Calculated properties

gaseous formaldehyde (HCHO), C atom (bonded to 2 H and O), in the isolated-molecule limit | all-electron r2SCAN ΔSCF on r2SCAN+rVV10 geometries | C 1s core-level shift with respect to C bound to 4 H atoms in gaseous CH₄: 3.77 eV
gaseous PbH2, name: lead dihydride | G0W0@ωB97X-D3(BJ)//ωB97X-D3(BJ) (remark: not checked against measurements) | negative of the energy of occupied level 2 relative to vacuum, counted from the highest, degenerate levels grouped: 10.4 eV | negative of the energy of occupied level 3 relative to vacuum, counted from the highest, degenerate levels grouped: 16.6 eV
amorphous Ga2O3, O atom (bonded to 3 Ga; 2.51 Å from the defect) at an O vacancy with one H 3.0 Å away (charge -1; as H on metal; the missing O was bonded to 3 Ga; the metals nearest to the vacant site are Ga at 1.0 Å, Ga at 1.8 Å, Ga at 2.5 Å, Ga at 3.0 Å and Ga at 3.2 Å) | HSE06 on r2SCAN geometries (remark: such values missed their lab check; a learned potential made the glass; metals trap two of the electrons; includes a lasting rearrangement of the glass) | C_Q(¹⁷O): 6.40 MHz
transition state for diffusion of S into the Si-terminated C54-TiSi2(111) surface, axes a < b < c, 1.5 S atoms/nm², between its most stable site on the surface and that up to 2.15 Å deep | rev-vdW-DF2 (remark: the clean surface is partly reconstructed; the saddle leads to a state with a displaced host atom) | perpendicular height of sulfur measured from the outermost atoms of the clean surface: -1.10 Å | shortest d(S–Ti): 2.24 Å | shortest d(S–Si): 2.29 Å | QTAIM charge of S: -1.26 e
layered hexagonal (held flat) AlN with Li on 8.33% of the cation sites and P on 8.33% of the cation sites, stress-free, one quasi-random Al40Li4P4N48 cell | DFT (r2SCAN) (remark: not checked against measurements) | lattice constant a: 3.289 Å | cell parameter c: 4.115 Å
non-crystalline In–Ga–Zn oxide with [In]:[Ga]:[Zn] = 2:1:2, O atom (bonded to 3 In and 1 Zn at 1.95 to 2.23 Å), defect-free quenched configuration #7 | HSE06 on r2SCAN geometries (remark: such values missed their lab check; a learned potential made the glass) | C_Q(¹⁷O): -2.08 MHz
hydroxylated monoclinic ZrO₂(-111) surface (4.5 bridging OH/nm²), N atom (in C16H41HfN4; bonded to H, 2 C and Hf; donating an H bond to O) of reacted Hf(NEt2)4 (turned into C16H41HfN4 (with H from the slab, on O)), coverage 0.56 × 10¹⁴ cm⁻² | r2SCAN ΔSCF on r2SCAN+rVV10 geometries (remark: its lab check passed, but had no case like this; other products may be lower) | N 1s core-level binding energy (CLBE, from the surface's pre-adsorption vacuum level, aligned to one measured peak): 404.02 eV
Cl₂ on the (0001) surface of θ-TaN with a full NH layer in the positions of the next N, molecular adsorbate, areal density 1.12 nm⁻² | r2SCAN+rVV10 (remark: not checked against measurements; an idealized termination; at best metastable, as a reacted form is lower in r2SCAN+rVV10) | ΔE_ads (negative means binding): -0.55 eV
TiN(111)/Hf₀.₅Zr₀.₅O₂/TiN(111) heterostructure with an orthorhombic Hf₀.₅Zr₀.₅O₂ layer, O atom (bonded to 3 Ti at 2.06 to 2.54 Å and 2 Hf at 2.17 to 2.27 Å; 2.6 Å from the defect's centre; 1.5 Å outside the electrode's outer plane that the polarization points away from) at interstitial H (1.8 Å into the orthorhombic Hf0.5Zr0.5O2 from the electrode's outer plane that the polarization points away from) in a stack | LAK ΔSCF on r2SCAN geometries (remark: atoms' shifts narrowly missed their lab check; one small model of the interface; the stack's own moments are left out; the shift's zero is unsure by a few tenths of an eV) | O 1s XPS shift relative to the mean line of pristine orthorhombic-phase Hf₀.₅Zr₀.₅O₂, 3 to 5.5 Å from the metal: -0.38 eV
hydroxylated wurtzite ZnO(0001) (5.6 bridging OH/nm²), surface O atom (bonded to 2 H and Zn; donating 2 H bonds to O; 0.6 Å above the adsorbate-free surface's top heavy atom) beside reacted iPrOH (split into C3H7O (on Zn) and H (on O)), coverage 0.92 × 10¹⁴ cm⁻² | r2SCAN ΔSCF on r2SCAN+rVV10 geometries (remark: the slab has an unscreened polarization field; the slab's own field lowers the top's lines by roughly 0.2 eV against the substrate's; other products may be lower) | O 1s core-level binding energy (CLBE, from the surface's pre-adsorption vacuum level, aligned to one measured peak): 535.50 eV | O 1s binding energy shift relative to the substrate peak: 2.22 eV | initial-state part of BE(O 1s) − BE(substrate O 1s): 0.60 eV
bare Ti(0001) surface, ordered monolayer of the carboxylic acid C11H5F17O2 (R-COOH → RCOO* + ½ H2, R = 1H,1H,2H,2H-perfluorodecyl), 2.25 molecules per square nanometre, with 1 in the computational cell | rev-vdW-DF2 (remark: not checked against measurements; r2SCAN+rVV10's magnetism here may be an artefact; a carboxylate has bent over, and binds through its carbon too; without spin, though the layer may be magnetic) | energy of reaction per attached molecule starting from the unfunctionalised substrate and the gas (negative if downhill): -5.63 eV | monolayer formation energy per unit area from the uncoated surface and the gas (negative if favourable): -12.7 eV/nm²
reaction Co(tmeda)(C2H4)Cl* → Co(tmeda)Cl* + C2H4* on Co(0001), tmeda: tetramethylethylenediamine | harmonic transition-state theory on r2SCAN+rVV10//rev-vdW-DF2 (remark: the same calculation in rev-vdW-DF2 missed its lab check on barriers; a bond is so stretched that an adsorbate may be little more than its pieces; its magnetic state may differ from rev-vdW-DF2's; only an estimate, as no saddle converged) | log10 k_f(200 °C) in s⁻¹: 13.0 | log10 k_f(300 °C) in s⁻¹: 12.9 | log10 k_f(400 °C) in s⁻¹: 12.8
GaN, Pd substitutional on Ga (Pd(Ga)), charge -1, spin 1, about Cs symmetry, nucleus: N with 3 Ga at 1.87 to 1.91 Å and 1 Pd at 2.15 Å, 2.15 Å from the atom with the most spin, mean of 2 alike | r2SCAN on HSE06 geometries (remark: in a test radical the isotropic part was over 25% off the all-electron value) | isotropic ¹⁴N hfcc: 6.42 MHz | axial part b of the ¹⁴N hyperfine interaction (A∥ = a_iso + 2b): 2.41 MHz
tetragonal ordered AlSb₀.₅As₀.₅ (space group P-4m2), Y substitutional on Al (Y(Al)), alloy with an ordered atomic arrangement | r2SCAN+rVV10 with HSE06 band edges | only stable charge state q: 0.00 e
H/Ge(111) at a coverage of one H on every top-layer Ge atom, etch step (*Ge)GeCl3 + Cl2(g) → *GeCl + GeCl4(g) (Cl2 breaking the last Ge-Ge back bond; once the site has reacted with 2 HCl), A_cell = 1.25 nm² | r2SCAN+rVV10 (remark: may include the relief of strain in an etched pit) | post-reaction outward dipole of the simulation cell minus that of the pre-reaction surface (any gas-phase product excluded): 0.32 e Å
amorphous InGaO_x (In/Ga = 1/5), O atom (bonded to 3 Ga; 2.43 Å from the defect) at interstitial H (charge -1; as H on metal; nearest metals Ga at 1.6 Å, Ga at 2.3 Å, Ga at 2.4 Å, Ga at 2.8 Å and Ga at 3.0 Å) | LAK on r2SCAN geometries (remark: such values missed their lab check; a learned potential made the glass; usually not the lowest form at this charge) | C_Q(¹⁷O): 5.53 MHz